DFT results

boron diffusion along the CSL heterointerface of Rh(111) and Ti(0001), 16:13 coincidence cell, rotation angle 13.9°, Ti strained by 1.6% and 1.6% / DFT (PBEsol) (remark: the same calculation in r2SCAN missed its lab check; an idealized interface) / energy penalty for interstitial occupancy by B relative to its most stable state there 0.00 eV